First-principles data

When CaAlInO4 [P21/m] is calculated with MACE-MPA-0 (machine-learned potential), the formation enthalpy is -2.60 eV atom⁻¹.

When TiCuAl4 [Amm2] is calculated with r2SCAN, the formation enthalpy is -0.30 eV atom⁻¹.

We ran LDA on tetragonal CuInPt2 [I4/mmm, tetragonal] (remark: doubtful: it includes the strain energy of another functional's geometry) and found that its formation enthalpy is -0.37 eV atom⁻¹.

We ran PBEsol on zircon scandium vanadate and found that its formation enthalpy is -2.97 eV atom⁻¹.